Calculated properties

K2AsHF6 (P1), neutral F vacancy (site 5 of 6), 30-site supercell
functional: LDA
net spin moment of the cell: 1 μB
largest spin moment on one atom: 0.326 μB

MgAgAs-type PtTiGe, Mo substitutional on Pt, 1-in-8 replacement
functional: PBEsol
remark: doubtful: the moment doesn't fit the electron count, so bands are partly filled on this k-mesh
net spin moment of the cell: 2.754 μB
largest spin moment on one atom: 0.432 μB